First-principles data

[rev-vdW-DF2] solid Zr(C11H19NSi)Cl2 (C11H19NSi has SMILES CC(C)(C)[N-][Si](C)(C)c1ccc[cH-]1), molecular lattice, sp. gr. P-1, primitive-cell Z = 2, hypothetical packing borrowed from the Ti congener, ordered version of a disordered structure: mean Zr-Cl bond length = 2.417 Å, mean Zr-N bond length = 2.060 Å, mean Zr-C bond length = 2.493 Å, shortest intermolecular Cl-H contact = 2.71 Å, shortest intermolecular C-C contact = 3.33 Å, shortest intermolecular H-H contact = 2.21 Å
[rev-vdW-DF2] solid Zr(C9H13)(C5H5)Cl2 (C9H13 has SMILES CCCCc1ccc[cH-]1), molecular crystal, space group Pna21, 4 formula units per primitive cell: mean Zr-Cl bond length = 2.455 Å, mean Zr-C bond length = 2.519 Å, shortest intermolecular Cl-H contact = 2.62 Å, shortest intermolecular H-H contact = 2.17 Å, shortest intermolecular C-H contact = 2.80 Å, shortest intermolecular Zr-Cl contact = 4.27 Å